Calculated properties

Crystal  Symmetry  Functional  Result  measured
KSbO3-type Bi3Ru3O11  -  DFT-r2SCAN  theoretical density 9.10 g/cm³; decomposition energy (negative if stable) -7 meV per atom; E_coh per atom 4.59 eV/atom; density of states at the Fermi level 0.21 per eV per atom  density = 8.8 g/cm³ (Bi3GaSb2O11 type, directly measured, not X-ray density)
Ga2O3  P63/mmc  DFT-r2SCAN  theoretical density 6.11 g/cm³; decomposition energy (negative if stable) 82 meV per atom; E_coh per atom 4.85 eV/atom  Ga2O3 (C2/m): cohesive energy = 4.94 eV per atom (heats of formation); Ga2O3 (corundum, R-3c): density = 6.44 g/cm³ (calculated from unit cell)
In14N9  I-4m2  r2SCAN+rVV10  theoretical density 6.94 g/cm³; E_coh per atom 3.57 eV/atom; density of states at the Fermi level 0.106 per eV per atom  -
Sr2CuSiI  P63/mmc  r2SCAN+rVV10  theoretical density 4.59 g/cm³; E_coh per atom 3.79 eV/atom; density of states at the Fermi level 0.296 per eV per atom  -
Hf7Al2C5  R-3m  DFT-r2SCAN  theoretical density 10.88 g/cm³; decomposition energy (negative if stable) 2 meV per atom; E_coh per atom 7.34 eV/atom; density of states at the Fermi level 0.18 per eV per atom  -
ZnSn3O7  P-1  DFT-r2SCAN  theoretical density 6.76 g/cm³; decomposition energy (negative if stable) 49 meV per atom; E_coh per atom 4.61 eV/atom  -
Sc4Bi2O  I4/mmm  r2SCAN+rVV10  theoretical density 6.99 g/cm³; E_coh per atom 4.93 eV/atom; density of states at the Fermi level 0.51 per eV per atom  -
Ba8Ti4O15(O2)  P1  DFT-r2SCAN  theoretical density 5.17 g/cm³; decomposition energy (negative if stable) 23 meV per atom; E_coh per atom 6.03 eV/atom  -